First-principles data

LDA predicts that V$_{\mathrm{Sb}}^{0}$ (next to 4 In) in monoclinic In$_4$BSb$_5$ in Cm, No. 8 (30-atom cell, from the pure elements) (remark: doubtful: it includes the strain energy of another functional's geometry) has a formation energy E$_f$ of 2.39 eV. mBEEF gives a neutral Ba-on-Zr antisite (site 2 of 3) in Ba2Zr6O13 in C2/m (42-atom cell, from the pure elements) (remark: doubtful: it includes the strain energy of another functional's geometry) a formation energy E$_f$ of -0.57 eV. PET-OMat-S (machine-learned potential) gives a neutral As-on-Li antisite in Li2CaZrAs4 in P4mm (32-atom cell, from the pure elements) a formation energy E$_f$ of 1.41 eV. PBEsol gives V$_{\mathrm{Ni}}^{0}$ (next to 2 Fe, 2 Mn and 8 Ni) in tetragonal MnFeNi$_6$ in P4/mmm, No. 123 (32-atom cell, from the pure elements) a formation energy E$_f$ of 1.99 eV. HSE06 gives a neutral Cu vacancy (site 2 of 4) in Mg3YCu8 in Cm (36-atom cell, from the pure elements) (remark: doubtful: it includes the strain energy of another functional's geometry) a formation energy E$_f$ of 1.02 eV. r²SCAN+SOC predicts that a neutral Ti vacancy in ZrTiPd in P4/mmm (54-atom cell, from the pure elements) has a formation energy E$_f$ of 2.64 eV. HSE06 gives a neutral Ag-on-In antisite in ZrAg2In in P4mm (32-atom cell, from the pure elements) (remark: doubtful: it includes the strain energy of another functional's geometry) a formation energy E$_f$ of 0.55 eV. PET-OMAD-S (machine-learned potential) gives V$_{\mathrm{Pd}}^{0}$ (13-fold site) in tetragonal MgPd$_5$Zn$_2$ in I4/mmm, No. 139 (32-atom cell, from the pure elements) a formation energy E$_f$ of 1.54 eV. TM predicts that V$_{\mathrm{Te}}^{0}$ (site 2 of 2) in orthorhombic SrAl$_2$Te$_4$ in Cccm, No. 66 (28-atom cell, from the pure elements) (remark: doubtful: it includes the strain energy of another functional's geometry) has a formation energy E$_f$ of 2.92 eV. PBEsol gives V$_{\mathrm{Tm}}^{0}$ in cubic TmAl$_2$ in Fd-3m, No. 227 (24-atom cell, Al-rich) a formation energy E$_f$ of 1.08 eV. MACE-MPA-0 (machine-learned potential) gives V$_{\mathrm{O}}^{0}$ (site 2 of 3) in rhombohedral Sr$_3$La$_4$O$_9$ in R3, No. 146 (32-atom cell, from the pure elements) a formation energy E$_f$ of 5.49 eV. PBEsol predicts that V$_{\mathrm{As}}^{0}$ in cubic InAs in F-43m, No. 216 (32-atom cell, In-rich) has a formation energy E$_f$ of 2.19 eV.